Compound, Case, Functional, Remark, Result
MoO(OH) adsorbed on Si-terminated tetragonal MoSi2(112), -, r2SCAN+rVV10//rev-vdW-DF2, "the same calculation in rev-vdW-DF2 missed its lab check; some starts fell apart, so it may be short-lived", formation energy referenced to solid Mo and gas-phase H₂O and H₂ -1.88 eV
single N₂ molecule in an interstitial position in amorphous 1:2 Ga-Zn oxide, "void-adjacent site where it sits as molecular N₂ in charge state 0, one N bonded to Zn at 2.50 Å and the other to no metal, E_F at the CBM, relative to N₂ gas", HSE06 hybrid DFT, a learned potential made the glass; not checked against measurements; without dispersion; one site in one model, "defect formation energy, q = 0 0.44 eV"
O-site N in amorphous In-Ga mixed oxide ([In]:[Ga] = 1:2), "site mean, E_F set to the CBM, μ values = ½E(N₂) and ½E(O₂)", r2SCAN meta-GGA, "a learned potential made the glass; not checked against measurements, and a related check on crystals missed; a single hole may be bound too weakly", "defect formation energy, q = 0 4.64 eV"
CH₂CNCH₂ adsorbed on the Al/Rh-terminated RhAl(110) surface, -, RPBE//rev-vdW-DF2, the same calculation in rev-vdW-DF2 missed its lab check, "reaction energy to form it from the gases CH₄, NH₃ and H₂ 5.35 eV"